We ran ωB97M-V//ωB97X-D3(BJ) on the gas-phase protolysis SiH3N(CH3)2 + CH3C(O)OH → SiH3OC(CH3)(O) + HN(CH3)2 and found that its κ_Eck at 100 °C for the highest-lying TS is 1, its κ_Eck at 200 °C for the highest-lying TS is 1, its κ_Eck at 300 °C for the highest-lying TS is 1 and its κ_Eck at 400 °C for the highest-lying TS is 1.